{"formula": "silver cadmium tin telluride Ag2CdSnTe4", "sg": "I-42m", "xc": "HSE06+D3", "magnetic moment per atom [Bohr magnetons per atom]": 0.00}
{"formula": "CdGa4Sb4S", "sg": "R3m", "xc": "r2SCAN+rVV10", "crystallographic density Dx [g/cm³]": 5.44, "energy relative to the most stable decomposition products [meV atom⁻¹]": 8, "atomization energy per atom [eV atom⁻¹]": 3.09}
{"formula": "CoOs3", "sg": "Pm-3m", "xc": "r²SCAN", "crystallographic density Dx [g/cm³]": 19.90, "energy relative to the most stable decomposition products [meV atom⁻¹]": 253, "atomization energy per atom [eV atom⁻¹]": 7.02, "density of states at the Fermi energy [per eV per atom]": 0.62}
{"formula": "CaSbO2Cl", "sg": "Cmcm", "xc": "G0W0 from r2SCAN, with spin-orbit coupling where it matters, at 300 K", "valence-band density of states mass from G₀W₀ [m0]": 8.64}
{"formula": "Al8As7P", "sg": "F-43m", "xc": "r2SCAN+rVV10", "shear elastic modulus [GPa]": 45, "elastic modulus [GPa]": 114}
{"formula": "nickel manganese oxide Ni2Mn3O8", "sg": "P63mc", "case": "(10-13) surface plane", "xc": "r2SCAN+U+rVV10", "remark": "may be polar", "surface formation energy [J/m²]": 1.49}
{"formula": "potassium cadmium tin oxide K2CdSnO4", "sg": "C2", "xc": "a fit to the RPA's screening (on r2SCAN's bands)", "screening wave vector [Å⁻¹]": 1.32}
{"formula": "silver cadmium gallium telluride AgCd2GaTe4", "sg": "I-42m", "xc": "HSE06+D3", "cell volume per atom [Å³/atom]": 31.3}
{"formula": "BaCu2SnS4", "sg": "P3121", "xc": "perturbation theory (r2SCAN)", "ε_inf specified in the AMSET settings": 7.8}
{"formula": "Y4Co4Ga", "sg": "C2/m", "xc": "r2SCAN, from the optical spectrum", "free-carrier plasma energy [eV]": 2.85}
{"formula": "cobalt germanide Co2Ge3", "sg": "C2/c", "case": "(100) surface plane", "xc": "r²SCAN", "E_vac − EF [eV]": 4.57}
{"formula": "calcium bismuth manganese oxide Ca2BiMnO6", "sg": "P21/c", "case": "temperature: 300", "xc": "HSE", "remark": "without scattering by spins", "κph at 300 K along the most thermally conductive direction, from the BTE at the HSE06 level [W/(m K)]": 2.25, "mean lattice contribution to the thermal conductivity at 300 K with all elements monoisotopic (Boltzmann equation, HSE06) [W/(m K)]": 2.15, "lattice thermal conductivity κa at 300 K (Boltzmann transport, HSE06 hybrid functional) [W/(m K)]": 2.05, "phononic thermal conductivity κph parallel to the crystallographic b axis at 300 K from the BTE at the HSE06 level [W/(m K)]": 2.20, "lattice thermal conductivity along the c axis at 300 K (BTE, HSE06) [W/(m K)]": 2.25}
{"formula": "Zr-Rh compound Zr3Rh", "sg": "I-42m", "xc": "r²SCAN", "cell volume per atom [Å³/atom]": 20.6}
{"formula": "hafnium niobium carbide Hf2NbC3", "sg": "P-3m1", "xc": "r²SCAN", "ΔEf [eV atom⁻¹]": -0.96}
{"formula": "Fe-Al compound Fe2Al9", "sg": "P21/c", "xc": "r²SCAN", "cell volume per atom [Å³/atom]": 14.9}
{"formula": "barium hafnium titanium oxide Ba2HfTiO6", "sg": "Fm-3m", "xc": "HSE", "calculated Eg^dir [eV]": 4.03, "calculated Eg (with SOC) [eV]": 4.00, "crystallographic density Dx [g/cm³]": 7.34, "energy relative to the most stable decomposition products [meV atom⁻¹]": 5, "measured": "BaHf0.5Ti0.5O3 (alloy, amorphous): optical gap 4.6 eV (film, direct allowed transition fit, spectroscopic ellipsometry)"}
{"formula": "lanthanum palladium germanide La3Pd4Ge4", "sg": "Immm", "case": "(114) surface plane", "xc": "r²SCAN", "surface formation energy [J/m²]": 1.01}
{"formula": "maricite-type VMnAgO4", "xc": "r2SCAN+U, with HSE06's ε∞", "highest zone-centre phonon wavenumber with the longitudinal-optical (LO) correction [cm^-1]": 901, "maximum principal refractive index n_max": 2.16}
{"formula": "P4O7S", "sg": "P-1", "xc": "r2SCAN+rVV10", "ΔEf [eV atom⁻¹]": -1.72}
{"formula": "Bi4Te5S", "sg": "Cm", "xc": "r2SCAN+rVV10", "r2SCAN phonon thermal conductivity in the a direction at 300 K from Boltzmann transport theory [W/(m K)]": 0.48, "κph(300 K) parallel to b from the Peierls–Boltzmann equation at the r²SCAN level [W/(m K)]": 1.41, "c-axis κ_lat at 300 K from first-principles Boltzmann transport (r²SCAN) [W/(m K)]": 1.34, "r2SCAN BTE mean free path Λ50 at 50% thermal conductivity accumulation at 300 K [nm]": 28.5, "isotopically pure average lattice thermal conductivity at 300 K (r2SCAN, BTE) [W/(m K)]": 1.07, "τ_4ph⁻¹/τ_tot⁻¹ for heat-carrying modes (r2SCAN-BTE, T = 300 K) [%]": 9.3}
{"formula": "hexagonal GaYO3", "sg": "P63cm", "xc": "the Bethe-Salpeter equation for an X-ray absorption spectrum (on r2SCAN's bands)", "remark": "at one of O's 4 sites", "O K-edge XANES first-peak cross section (BSE) [Mb]": 1.65}
{"formula": "silver zinc gallium selenide AgZn2GaSe4", "sg": "I-42m", "xc": "the study of doping limits (r2SCAN, against HSE06's band edges)", "p-type Fermi-level pinning energy above the valence-band maximum [eV]": 0.39, "n-type Fermi-level pinning position below the conduction band edge [eV]": 0.43}
{"formula": "actinium iridium oxide Ac6IrO12", "sg": "R-3", "xc": "r²SCAN", "calculated energy band gap [eV]": 1.17}
{"formula": "Sc-Zn-In compound ScZnIn", "sg": "P-62m", "xc": "r²SCAN", "magnetic moment per atom [Bohr magnetons per atom]": 0.00}
{"formula": "zinc cobalt tantalum oxide Zn2CoTa2O8", "sg": "C2/c", "xc": "HSE", "remark": "the magnetic order is undecided", "largest atomic magnetic moment [μ_B]": 2.64, "saturation magnetisation μ_0M_s [T]": 0.24, "energy of the lowest non-ferromagnetic order relative to the ferromagnetic state [meV per magnetic atom]": 0.0}
{"formula": "titanium aluminum oxide Ti3Al2O", "sg": "P4132", "xc": "r²SCAN", "percentage of the positive CTE contribution offset by negative-Grüneisen modes at 300 K (r2SCAN) [%]": 0.00, "fully quasi-harmonic mean linear thermal expansivity at T = 300 K computed with r2SCAN [ppm/°C]": 9.1, "classical-limit thermal pressure coefficient (r2SCAN) [MPa/K]": 4.74}
{"formula": "LiLuTeS", "sg": "R3m", "xc": "r²SCAN", "cell volume per atom [Å³/atom]": 23.4}
{"formula": "Li-Mg-In compound LiMgIn", "sg": "Cmcm", "case": "spin-orbit: if heavy", "xc": "r²SCAN", "e-ph-limited resistivity at 300 K, minimised over current direction [μΩ-cm]": 11.12, "ρ_max/ρ_min over crystal directions": 1.14, "phonon-limited resistivity at 77 K from the Ziman formula (r2SCAN, including any spin-orbit correction) [μΩ-cm]": 2.22, "temperature coefficient of the phonon-limited resistivity at 300 K (r2SCAN, with any spin-orbit correction) [% per K]": 0.357, "Drude relaxation time at 300 K (r2SCAN, with any spin-orbit correction) [fs]": 9.4, "unscreened plasma frequency (r2SCAN, spin-orbit corrected where applicable) [eV]": 6.58}
{"formula": "Y-Ir-Zn compound Y2Ir2Zn", "sg": "Immm", "xc": "r²SCAN", "crystallographic density Dx [g/cm³]": 10.46, "energy relative to the most stable decomposition products [meV atom⁻¹]": -33, "atomization energy per atom [eV atom⁻¹]": 5.63, "density of states at the Fermi energy [per eV per atom]": 0.47}
{"formula": "lanthanum nickel germanide LaNi5Ge2", "sg": "Immm", "xc": "r²SCAN", "ω_max(Γ) without LO-TO splitting [cm^-1]": 323, "lowest optical phonon frequency [cm^-1]": 84, "ν(La) for oscillation in unison with its own images [cm^-1]": 112.6}
{"formula": "zirconium tin oxide ZrSnO4", "sg": "P2/c", "xc": "HSEsol", "calculated energy band gap [eV]": 5.36}
{"formula": "Si2TeSe2", "sg": "Cc", "xc": "AMSET without the carriers' screening of phonons (r2SCAN's bands fitted to HSE06's, with spin-orbit coupling)", "μp at 600 K from AMSET [cm²/(V s)]": 6, "AMSET power factor S²σ at optimal hole doping at 600 K [μW/(cm K²)]": 6.4, "p-type Seebeck coefficient S (10¹⁹ cm⁻³, 600 K, AMSET) [uV/K]": 454, "dimensionless figure of merit at 600 K, optimized over hole concentration, for an assumed phonon thermal conductivity": 0.32, "hole mobility μh at 600 K along the second-highest-mobility axis (AMSET) [cm²/(V s)]": 8, "1/τ_POP (holes, pure crystal, 600 K) [per ps]": 173.4}